First-principles data

DFT-PBE gives Sn3PbGe4Si4 (No. 1) (remark: doubtful: it includes the strain energy of another functional's geometry) an energy of mixing from SnGeSi and PbGeSi in the Ima2 structure of 9.829 meV/atom.